First-principles data

According to PBEsol on HSE06 geometries, the Cr<sub>Ge</sub> defect in tetragonal germanium oxide (charge +1, spin 1/2, about D2h symmetry, nucleus: Ge with 6 O at 1.86 to 1.90 Å, 2.89 Å from the atom with the most spin, mean of 2 alike) (remark: the isotropic part lacks core polarization) has a ⁷³Ge Fermi contact hyperfine interaction of -34.7 MHz and a uniaxial part (A∥ − A<sub>iso</sub>)/2 of the Ge-73 hyperfine tensor of -0.87 MHz.

At the DD-PBE0 on HSE06 geometries level, the Cu<sub>Ge</sub> defect in diamond-cubic germanium [#227] (at the measured lattice, charge 0, spin 1/2, about Cs symmetry, nucleus: Ge with 4 Ge at 2.44 to 2.45 Å, 3.96 Å from the atom with the most spin, mean of 2 alike) (remark: probably depends on the cell's size; sensitive to the k-mesh; the isotropic part lacks core polarization) shows a ⁷³Ge Fermi contact hyperfine interaction of -2.79 MHz and a uniaxial part (A∥ − A<sub>iso</sub>)/2 of the Ge-73 hyperfine tensor of -0.95 MHz.

According to HSE06, the Se<sub>Si</sub> defect in zinc-blende Si<sub>0.5</sub>Ge<sub>0.5</sub> (an ordered alloy, charge +1, spin 1/2, about Td symmetry, nucleus: Ge with 4 Si at 2.40 Å, 3.93 Å from the atom with the most spin, mean of 12 alike) (remark: the isotropic part lacks core polarization) has a ⁷³Ge Fermi contact hyperfine interaction of -2.08 MHz and a uniaxial part (A∥ − A<sub>iso</sub>)/2 of the Ge-73 hyperfine tensor of -0.11 MHz.

At the r²SCAN on HSE06 geometries level, a nearest-neighbor S<sub>N</sub>–Ge<sub>Al</sub> pair in 2H-aluminium nitride (charge +1, spin 1/2, about Cs symmetry, nucleus: Ge with 3 N at 1.90 to 1.91 Å and 1 S at 2.34 Å, part of the defect and with the most spin) (remark: this charge is never the stable one; the isotropic part lacks core polarization) shows a ⁷³Ge Fermi contact hyperfine interaction of -312 MHz and a uniaxial part (A∥ − A<sub>iso</sub>)/2 of the Ge-73 hyperfine tensor of -17.3 MHz.